Computed values

compound, symmetry, method, remark, energy relative to the composition-weighted average of LiSrAs and AgSrAs in their P4/nmm forms [meV per atom]
LiAgSr2As2, P-4m2, PBE0, doubtful: it includes the strain energy of another functional's geometry, -13.92